compound	space group	system	theory	remark	ionization energy [eV]	expt.
Ge1 Mg1 N2	P3m1, No. 156	(11-20) surface plane, 9.6-Å-thick slab	DFT (PBEsol)	-	4.8	-
Bi1 Sb1 Te3	R3m, No. 160	isolated sheet, number of layers: 2	PBE+D3(BJ)	doubtful	4.8	-
Cd2 Se1 Te1	P3m1, No. 156	(11-20) surface plane, 6.8-Å-thick slab	optB88-vdW	-	5.8	-
Ag1 Al1 Cl4	C2/m, No. 12	isolated sheet, number of layers: 3	DFT-LDA	-	6.6	-
α-cristobalite-like CO2	P4_12_12, No. 92	(100) surface plane, 8.2-Å-thick slab	DFT (PBEsol)	-	9.3	-
Au4N3F3	C2	(100) surface, 17.9 Å film	DFT (PBE)	-	6.0	-
CdSbS2Br	C2/m	(010) surface, 3.9 Å film	r²SCAN+D3(BJ)	-	6.5	-
Cd1 In1 O4 Sc1	R3m, No. 160	(11-20) surface plane, 3.5-Å-thick slab	DFT-LDA	-	6.4	-
Ag2 Ba1 S4 Sn1	I222, No. 23	(001) surface plane, 8.3-Å-thick slab	DFT (PBE)	-	5.3	-
S1 Se1 Sn2	P2_1/m, No. 11	isolated sheet, number of layers: 2	rev-vdW-DF2	-	4.6	-
Ga2 In1 Sb3	P3m1, No. 156	(11-20) surface plane, 8.8-Å-thick slab	DFT (PBEsol)	-	4.6	-
InGaN2	Cm	(010) surface, 8.4 Å film	r²SCAN+D3(BJ)	-	5.6	-
anatase-type ZrO2	-	(001) surface plane, 10.8-Å-thick slab	PW91	-	6.0	-
Al1 As1 Ga1 N1	P3m1, No. 156	(11-20) surface plane, 3.6-Å-thick slab	DFT (PBE)	-	5.3	-
Al4 Ga2 Se5 Te1	-	isolated sheet	HSE06 hybrid DFT	doubtful	6.5	-
cubic CdF2	-	(110) surface plane, 3.9-Å-thick slab	DFT (PBE)	-	7.8	CdF2 (Fm-3m): ionisation energy 11.7 eV (photoemission threshold, UPS)
Ag1 Bi1 P2 S6	-	isolated sheet	DFT (PBE)	doubtful	6.2	-
As1 Ga1 In1 Sb1	R3m, No. 160	(11-20) surface plane, 10.8-Å-thick slab	DFT (PBEsol)	-	4.7	-
Ba1 Cd2 Sb2	P-3m1, No. 164	(10-11) surface plane, 11.2-Å-thick slab	DFT (PBE)	-	3.8	-
Cd1 Mg1 Se2	I-42d, No. 122	(110) surface plane, 12.7-Å-thick slab	r2SCAN meta-GGA	-	6.3	-
rock-salt AgCl	-	(001) surface plane, 16.9-Å-thick slab	DFT (PBEsol)	-	5.4	AgCl (Fm-3m): ionisation energy 6 eV (photoemission threshold)
Pb3 S2 Se1	I4/mmm, No. 139	(110) surface plane, 9.0-Å-thick slab	DFT-LDA	-	4.7	-
Ag1 La1 O1 S1	P4/nmm, No. 129	(100) surface plane, 16.4-Å-thick slab	r2SCAN meta-GGA	-	4.1	-
Re1 S4 Ta1	Pm, No. 6	isolated sheet, 1-layer	optB86b-vdW	-	5.9	-